Formula  System  Functional  Remark  Result
rhombohedral perovskite LaAlO3  Si_Al–V_La  DFT-HSE06  the host may rearrange around Si_Al–v_La(+1)  E_b for (Si_Al-V_La)^{•} from Si_Al^{•} + V_La^{×} (positive means attraction) 0.12 eV
Si  Ge_Si–H_i  DFT-r2SCAN  -  E_b for (Ge_Si-H_i)^{•} from Ge_Si^{×} + H_i^{•} (positive means attraction) 0.00 eV; E_b for (Ge_Si-H_i)′ from Ge_Si^{×} + H_i′ (positive means attraction) 0.13 eV
baddeleyite-type HfO2  Ca_Hf–W_Hf  DFT-HSE06  some electrons of W_Hf(-3) may be the host's own  E_b for n-type limit, E_F = E_c (positive means attraction) -0.62 eV
zircon-type ZrSiO4  V_O–V_O  DFT-HSE06  -  E_b for (V_O-V_O)^{••••} from V_O^{••} + V_O^{••} (positive means attraction) 0.98 eV; E_b for (V_O-V_O)^{•} from V_O^{×} + V_O^{•} (positive means attraction) 1.26 eV; E_b for (V_O-V_O)^{×} from V_O^{×} + V_O^{×} (positive means attraction) 0.35 eV; E_b for (V_O-V_O)′′ from V_O′ + V_O′ (positive means attraction) 0.41 eV; E_b for (V_O-V_O)′′′ from V_O′′ + V_O′ (positive means attraction) 0.20 eV